- Co3In7 in Im-3m, #229: DFT-r2SCAN G-modulus 43 GPa, Young's modulus (Y) 109 GPa
- GeV2N4 in Fd-3m, #227: DFT-PBEsol G-modulus 130 GPa, Young's modulus (Y) 337 GPa
- Cr4O7 in P-1, #2: r2SCAN+U G-modulus 114 GPa, Young's modulus (Y) 290 GPa
- Li2MnN2 in Ibam, #72: DFT-r2SCAN G-modulus 51 GPa, Young's modulus (Y) 130 GPa
- Ca2Cu3Mn3Ti2Tc6O24 in P1, #1: r2SCAN+U G-modulus 96 GPa, Young's modulus (Y) 250 GPa
- Li3AlCrO5 in Pna21: r2SCAN+U G-modulus 45 GPa, Young's modulus (Y) 115 GPa
- Ba5YO6 in C2/m, #12: DFT-r2SCAN G-modulus 42 GPa, Young's modulus (Y) 107 GPa
- TiTaMn4 in F-43m, #216: DFT-r2SCAN G-modulus 95 GPa, Young's modulus (Y) 229 GPa
- ZrV2O5 in Cc, #9: r2SCAN+U G-modulus 75 GPa, Young's modulus (Y) 199 GPa
- V2FeRuAs2 in P21/m, #11: DFT-r2SCAN G-modulus 79 GPa, Young's modulus (Y) 201 GPa
- Cu2Zn2MnSnO6 in Pm, #6: r2SCAN+U G-modulus 33 GPa, Young's modulus (Y) 91 GPa
- Y2FeMoO6 in P21/c, #14: r2SCAN+U G-modulus 79 GPa, Young's modulus (Y) 208 GPa
- Fe2AlVO6 in P1, #1: r2SCAN+U G-modulus 83 GPa, Young's modulus (Y) 218 GPa
- Nb2VCrAs4 in P2/m, #10: DFT-r2SCAN G-modulus 78 GPa, Young's modulus (Y) 192 GPa
- Ti15MnC15H in R-3m, #166: DFT-r2SCAN G-modulus 183 GPa, Young's modulus (Y) 440 GPa
- Ta3Nb2Ir15 in R-3m, #166: DFT-r2SCAN G-modulus 214 GPa, Young's modulus (Y) 531 GPa
- Ti3Mn5Al in C2/m, #12: DFT-r2SCAN G-modulus 88 GPa, Young's modulus (Y) 180 GPa
- NbV5In2 in P-4m2, #115: DFT-r2SCAN G-modulus 50 GPa, Young's modulus (Y) 132 GPa
- Mn4VO5 in I4/m, #87: r2SCAN+U G-modulus 72 GPa, Young's modulus (Y) 190 GPa
- vanadium(III) nitride in I4/mmm, #139: DFT-r2SCAN G-modulus 148.2 GPa, Young's modulus (Y) 375 GPa [measured: VN (Fm-3m): shear modulus 159 GPa (isotropic average); VN (NaCl type, Fm-3m): Young's modulus 357 GPa]
- Li2Al2CrO5 in C2/m, #12: r2SCAN+U G-modulus 97 GPa, Young's modulus (Y) 236 GPa
- TaOs3 in Pm-3m, #221: DFT-r2SCAN G-modulus 180 GPa, Young's modulus (Y) 462 GPa
- Th2BC in Cmcm, #63: DFT-r2SCAN G-modulus 51 GPa, Young's modulus (Y) 131 GPa
- LuCo in I41/amd, #141: DFT-r2SCAN G-modulus 44 GPa, Young's modulus (Y) 112 GPa
- Ag3CdFe3F14 in R-3m, #166: DFT-r2SCAN G-modulus 28 GPa, Young's modulus (Y) 73 GPa
- L12 NiPd3: DFT-r2SCAN G-modulus 67 GPa, Young's modulus (Y) 180 GPa
- LiZn2CoMn2O8 in C2221, #20: r2SCAN+U G-modulus 75 GPa, Young's modulus (Y) 198 GPa
- CuZnGaS3 in C2221, #20: DFT-r2SCAN G-modulus 38 GPa, Young's modulus (Y) 99 GPa
- Mg7VO8 in Pmmm, #47: r2SCAN+U G-modulus 131 GPa, Young's modulus (Y) 313 GPa
- Ho2Cr2O7 in P1, #1: r2SCAN+U G-modulus 88 GPa, Young's modulus (Y) 226 GPa
- rutile vanadium(IV) oxide in P42/mnm, #136: r2SCAN+U G-modulus 104 GPa, Young's modulus (Y) 272 GPa
- Hf3Co2Pd13Sn2 in C2/m, #12: DFT-PBEsol G-modulus 77 GPa, Young's modulus (Y) 203 GPa